At the SOGGA level, PtRh3Al4 (No. 229) shows a density of states within about 0.4 eV of the Fermi level of 0.463 states/eV per atom and a highest zone-centre vibration of the computed cell of 337.4 cm⁻¹.